DFT results

a-InGaZnO (In:Ga:Zn = 2:3:1), Zn atom (bonded to 5 O; to 4 O without the defect; 2.42 Å from the defect) at interstitial H (charge -1; as a hydroxyl; nearest metals Zn at 2.3 Å, Zn at 2.4 Å, Ga at 2.5 Å, Ga at 2.6 Å and Zn at 2.7 Å) by r²SCAN (remark: not checked against measurements; a learned potential made the glass; metals trap two of the electrons, and in HSE06 such forms are almost never as stable as charge +1; without the cell's charged background, about 0.2 eV higher per unit of positive charge; with the core hole its sign may differ) => initial-state Zn 1s core-level binding energy shift relative to the Zn average in the defect-free film -0.29 eV, ΔE<sub>B</sub>(Zn 1s, initial state) with respect to the same site in the defect-free cell -0.38 eV
CuAu-I ordered InGaAs2 (P-4m2), Ta on Ga's site, In and Ga in alternate (001) planes (the real alloy is mostly random), charge +2, atom: As with 1 Ta at 2.47 Å, 1 Ga at 2.56 Å and 2 In at 2.70 Å, 2.5 Å from the defect by r2SCAN ΔSCF (remark: such values missed their lab check; one k-point can split like atoms by about 0.3 eV) => As 3d core-level shift (CLS) referenced to the ideal bulk crystal 0.49 eV, As 3d initial-state CLS vs. defect-free bulk 0.49 eV, final-state term of the As 3d CLS (referenced to the defect-free bulk) 0.00 eV
isolated slab with 6 metal-atom layers built from bulk ferroelectric Pca21 Hf<sub>0.5</sub>Zr<sub>0.5</sub>O<sub>2</sub> in the (001) orientation, polar axis c, Hf and Zr in alternate planes, 1×2 cell, with 2 × (OH⁻ added on the positive face and H⁺ added on the negative face), doped with 1 Ba for Hf and 1 O vacancy per 53 Å² cell, dopants in the outermost cation layer at the polarization's positive face by r2SCAN on r2SCAN+rVV10 geometries (remark: not checked against measurements; includes a lasting rearrangement of the host; sensitive to the arrangement of H) => change in E<sub>vac</sub>(positive polar face) − E<sub>vac</sub>(negative polar face) due to doping 0.24 eV
reaction Al(N(CH3)2)* → Al* + N(CH3)2* on Al/Cu-terminated η2-CuAl(001) (axes b < c < a) by rev-vdW-DF2 => length of the breaking Al-N bond in the transition state 3.37 Å, magnitude of the imaginary vibrational wavenumber at the saddle point, slab kept rigid 108 cm-1, net Bader charge of the adsorbate at the transition state -0.77 e, zero-point vibrational energy correction to the forward reaction barrier -0.07 eV
AlN, Ni atom occupying an Al lattice site, charge +1, spin 1, about C3v symmetry, nucleus: N with 4 Al at 1.89 to 1.90 Å, 4.76 Å from the atom with the most spin, mean of 3 alike by HSE06 (remark: may be spin-contaminated) => site-projected net spin of p character (PAW sphere) -0.018 electrons
S in place of one Ni atom 5.0 Å below the Ni/Si-terminated NiSi(010) surface, axes b < a < c by BEEF-vdW on rescaled rev-vdW-DF2 geometries (remark: the same calculation in rev-vdW-DF2 missed its lab check on pure metals) => S-for-Ni replacement energy (reservoirs: gaseous H<sub>2</sub>S minus H<sub>2</sub>, ferromagnetic bulk Ni) 3.34 eV
bare Rh(111) surface, band of the antisymmetric C-H stretch of CH3 bonded to two Rh (one mode per cell) at the reacting site after the step AlMe3 → AlMe2* + Me*, 1.0 nm² cell by rev-vdW-DF2 (remark: not checked against measurements; the product may have lower forms) => IR intensity per cell from the dynamic dipole normal to the surface 0.1 km/mol
amorphous In-Ga-O with In:Ga = 1:2, In atom (bonded to 5 O; to 6 O without the defect; 2.30 Å from the defect) at an O vacancy (charge +2; the missing O was bonded to 3 In and 1 Ga; nearest metals In at 2.3 Å, In at 2.3 Å, Ga at 2.5 Å, In at 2.9 Å and Ga at 3.6 Å) by HSE06 on r2SCAN geometries (remark: such values missed their lab check, which had only other elements; a learned potential made the glass; includes a lasting rearrangement of the glass) => ¹¹⁵In NQCC (C_Q) 405 MHz
surface-hydroxylated m-HfO<sub>2</sub>(-111) (2.3 OH_t and 2.3 OH_br per nm²), C atom (in C4H11O3Si; bonded to 3 H and C; one of 2 alike) of the adsorbed product of the step O-Si(OEt)3* + H2O → O-Si(OH)(OEt)2* + EtOH (earlier: Si(OEt)4 binds at O-H and loses OEt as EtOH), coverage 0.76 per nm² by PBEsol ΔSCF on r2SCAN+rVV10 geometries (remark: its lab check passed, but had no case like this; the product may have lower forms) => binding energy E<sub>b</sub> of the carbon 1s level with respect to the vacuum level of the surface without adsorbates (calibrated to one measured line) 289.68 eV
polar orthorhombic (Pca21) Hf0.5Zr0.5O2 with Ba on 3.12% of the cation sites and compensating vacancies on 1.56% of the O sites, (001) film at -2% biaxial strain, one quasi-random Zr16Hf15BaO63 cell, uniform polarization reversal with oxygen crossing the cation planes, through Pbcm by LDA (remark: the same calculation in r2SCAN+rVV10 missed its lab check; real films switch at far lower fields) => theoretical intrinsic coercivity from the steepest slope of the polarization-reversal path, forward 19.3 MV/cm, homogeneous-switching coercive field from the path's steepest slope, backward 21.7 MV/cm
wurtzite BeO (P6<sub>3</sub>mc, #186), Nb atom occupying a Be lattice site by r²SCAN (remark: may be far off, from a poor partition) => Q<sub>Bader</sub>(Nb), q = -4 -1.08 e
HCHO* dissociation to HCO* + H* on CH<sub>2</sub>CHCH<sub>2</sub>/Ir(111) with 2.9 CH<sub>2</sub>CHCH<sub>2</sub> species/nm², 1.03 nm² cell by rev-vdW-DF2 (remark: this method missed its lab check on clean surfaces' barriers; the saddle is mainly another motion than the bond's breaking; the clean surface's value is doubtful) => transition-state energy relative to that on the clean surface, both referenced to the gas phase -0.05 eV
hexagonal HfB<sub>2</sub> (P6/mmm, #191), Mo impurity, rich limits set by the pure elements or spontaneous vacancies, ignoring other compounds by RPBE on r2SCAN geometries (remark: the same calculation in r2SCAN missed its lab check; may not be converged with the cell's size; this route is in doubt) => Hf-rich equilibrium activation enthalpy of diffusion via V_Hf, with its most stable site as the zero of energy 10.17 eV, activation energy for Hf-vacancy-mediated diffusion at equilibrium under B-rich conditions, referenced to the most stable site 7.23 eV
OH-terminated α-cristobalite SiO<sub>2</sub>(101) with 4.9 single Si-OH groups per nm², band of the antisymmetric C-H stretch of CH3 bonded to C (4 modes per cell) at the reacting site after the step O-H* + Hf(MeCp)2Me(OMe) → O-Hf(MeCp)2Me* + MeOH, 1.6 nm² cell by rev-vdW-DF2 (remark: the product may have lower forms) => average length of the stretching bonds 1.102 Å
hexagonal SiC (4H, P6₃mc) containing 3.8×10²⁰ Te atoms/cm³ in place of 0.781% of the C atoms, periodic array of neutral dopants, site beside 4 Si (hexagonal), at the undoped r2SCAN lattice, site symmetry m, no spin-orbit coupling by LAK on r2SCAN geometries (remark: not checked against measurements; another form is close in energy, and other methods may prefer it) => doping-induced shift of the lowest sublevel of the split valence band edge -0.144 eV, SW of the lowest VBM sublevel 7 %, dopant-induced energy shift of the second-lowest-lying state split from the valence-band edge -0.080 eV, spectral weight w of the second-lowest-lying state split from the VB edge 29 %, shift on doping of the third-lowest level of the split valence band edge 0.058 eV, spectral weight of the third-lowest level into which the valence band edge splits 40 %
amorphous-phase CaMgSi<sub>2</sub>O<sub>6</sub>, reaction Si-O + HF → Si-F + H-O of one molecule with one Si-O bond, at one 1.67 Å bond picked as typical, with the attacked Si bonded to 4 O, and the leaving O to 2 Si and 1 Ca at angles of 88° and 111° to the bond by r2SCAN+rVV10 (remark: this method missed its lab check on reaction energies; a learned potential made the glass; other bonds change too; the search is unsure in glasses with a metal) => reaction Gibbs energy at 25 °C and 1 bar partial pressure of each gas 0.19 eV, reaction Gibbs energy at 400 °C and 1 bar partial pressure of each gas 0.77 eV, reaction Gibbs energy at 900 °C and 1 bar partial pressure of each gas 1.51 eV